Computed values

According to r2SCAN, Al4 La1 Rh1 Si2 (P4/mmm) has a volume of 18.1 Å3/atom.

At the PBEsol level, As2 Ru3 Sc3 Si1 (P-62m) shows a square-wire resistivity ρ (w = 8 nm, T = 300 K) of 9.1 micro-ohm cm.